First-principles data

At the HSE06 level, the complex formed by a substitutional hafnium impurity at the aluminum site and a substitutional zinc impurity at the aluminum site in α-aluminum(III) oxide (space group R-3c) (charge -1, spin 1/2, about C1 symmetry, nucleus: O with 3 Al at 1.82 to 1.94 Å and 1 Hf at 2.08 Å, 2.08 Å from the atom with the most spin) shows a smallest-magnitude principal value of the ¹⁷O hyperfine tensor of 7.81 MHz, a ¹⁷O A-tensor eigenvalue of intermediate magnitude of -8.11 MHz, an oxygen-17 hyperfine interaction tensor eigenvalue farthest from zero of 8.83 MHz and a core spin-polarisation contribution to A_iso(¹⁷O) of 2.60 MHz.

At the HSE06 level, the complex formed by a substitutional silicon impurity at the hafnium site and a substitutional tungsten impurity at the hafnium site in monoclinic hafnium(IV) oxide (charge -2, spin 1, about C1 symmetry, nucleus: O with 1 Si at 1.70 Å and 2 Hf at 2.13 to 2.15 Å, 4.6 Å from the atom with the most spin) (remark: may be spin-contaminated) shows a smallest-magnitude principal value of the ¹⁷O hyperfine tensor of 12.2 MHz, a ¹⁷O A-tensor eigenvalue of intermediate magnitude of 12.6 MHz, an oxygen-17 hyperfine interaction tensor eigenvalue farthest from zero of 24.7 MHz and a core spin-polarisation contribution to A_iso(¹⁷O) of -2.93 MHz.